Computed values

We ran DD-PBE0 on Sb substituting for Se in H2VSeO5 (P-1) (1 in 4) and found that its calculated gap between filled and empty levels is 1.843 eV, its net spin moment of the cell is 3 μB and its largest spin moment on one atom is 0.807 μB.
We ran PBE0 on Ba$_{2}$MgSeO$_{6}$ (Fm$\bar{3}$m) and found that its calculated gap between filled and empty levels is 3.331 eV.
When Ta substituting for Lu in scheelite-type LuVO4 (I41/a) (1 in 4) is calculated with HSEsol, the calculated gap between filled and empty levels is 1.907 eV, the net spin moment of the cell is 2 μB and the largest spin moment on one atom is 0.718 μB.
When a substitutional Cl impurity at the S site (ClS) (site 4 of 5) in W$_{3}$MoS$_{5}$Te$_{3}$ (Pm) (1/10 substitution) is calculated with HSE06+D3(BJ), the calculated gap between filled and empty levels is 0.000 eV.
When N substituting for As (site 3 of 6) in GaBAs2 (P3m1) (1 in 24) is calculated with HISS, the calculated gap between filled and empty levels is 0.767 eV.
We ran HSE06 on CsCeS2 (R-3m) and found that its calculated gap between filled and empty levels is 2.378 eV and its largest spin moment on one atom is 0.982 μB.
We ran GW (G₀W₀@r2SCAN) on a substitutional Si impurity at the O site (SiO) in cubic perovskite barium zirconate (8.33% Si-doped) and found that its calculated gap between filled and empty levels is 1.605 eV.
We ran HSE06 on a substitutional Co impurity at the P site (CoP) in wurtzite-derived Mg$_{2}$PN$_{3}$ (1/6 substitution) and found that its calculated gap between filled and empty levels is 2.289 eV.